According to DFT-PBEsol, an individual P atom on the (0001) surface of Hf has a distance to the nearest Hf atom (at the easiest hop's saddle) of 2.48 Å, a height above the clean surface's outermost atom (at the easiest hop's saddle) of 1.67 Å and a magnitude of its Hirshfeld spin moment (at the easiest hop's saddle) of 0.00 μB.